Calculated properties

the aqueous SiH2(SiH3)-SiH3 + H3O⁺ reaction (acid hydrolysis of the Si–Si bond in a cluster model of silicon) (3 additional explicit water molecules, 1 M etchant, direct pathway without adduct formation) was studied in ωB97M-V/SMD//B3LYP-D4 (remark: this method missed its lab check; probably too high, as the hydronium must stay beside the bond), where its gas-phase electronic part of the Gibbs energy barrier at 25 °C equals 155.7 kJ/mol, its continuum solvation part of the Gibbs energy barrier at 25 °C equals -31.5 kJ/mol, its zero-point part of the Gibbs energy barrier at 25 °C equals -1.7 kJ/mol, its thermal enthalpy part of the Gibbs energy barrier at 25 °C equals -4.1 kJ/mol and its entropic (-TΔS) part of the Gibbs energy barrier at 25 °C equals 59.8 kJ/mol.
Within ωB97M-V/SMD//B3LYP-D4, the aqueous cleavage of the Mo-O bond of MoO2(OH)-OMoO2OH (a cluster model of MoO3) by acetic acid (3 further explicit waters, etchant at 1 mol/L, a path on which the metal first binds the new group) (remark: this method missed its lab check; rough, as its top isn't a saddle; B3LYP-D4 and ωB97M-V disagree, so the saddle may be misplaced; the metal has fewer neighbors than in many solids, so may react far more easily than its film; the metal may hold too few waters; ωB97M-V's barriers on metals are below measured ones; forms with a further bridge, which can be much lower, were left out) is found to have a gas-phase electronic part of the Gibbs energy barrier at 25 °C of 62.9 kJ/mol, a continuum solvation part of the Gibbs energy barrier at 25 °C of 12.5 kJ/mol, a zero-point part of the Gibbs energy barrier at 25 °C of -5.6 kJ/mol, a thermal enthalpy part of the Gibbs energy barrier at 25 °C of -1.5 kJ/mol and an entropic (-TΔS) part of the Gibbs energy barrier at 25 °C of -1.0 kJ/mol.
Within ωB97M-V/SMD//B3LYP-D4, the aqueous cleavage of the Si-O bond of Si(OSi(OH)3)2(OH)-OSi(OH)3 (a cluster model of SiO2) by HF (3 further explicit waters, etchant at 1 mol/L, associative path) (remark: this method missed its lab check) is found to have a gas-phase electronic part of the Gibbs energy barrier at 25 °C of -3.9 kJ/mol, a continuum solvation part of the Gibbs energy barrier at 25 °C of -9.3 kJ/mol, a zero-point part of the Gibbs energy barrier at 25 °C of 13.2 kJ/mol, a thermal enthalpy part of the Gibbs energy barrier at 25 °C of -4.7 kJ/mol and an entropic (-TΔS) part of the Gibbs energy barrier at 25 °C of 65.8 kJ/mol.
Within ωB97M-V/SMD//B3LYP-D4, the oxidative attack of H2O2 together with NH3 on the Si–Si bond of the silicon model cluster Si(SiH3)2(OH)-SiH3 in water (3 additional explicit water molecules, 1 M preassociated etchant, stepwise oxidation) (remark: this method missed its lab check) is found to have a gas-phase electronic part of the Gibbs energy barrier at 25 °C of 28.5 kJ/mol, a continuum solvation part of the Gibbs energy barrier at 25 °C of -48.1 kJ/mol, a zero-point part of the Gibbs energy barrier at 25 °C of 13.1 kJ/mol, a thermal enthalpy part of the Gibbs energy barrier at 25 °C of -2.3 kJ/mol and an entropic (-TΔS) part of the Gibbs energy barrier at 25 °C of 61.0 kJ/mol.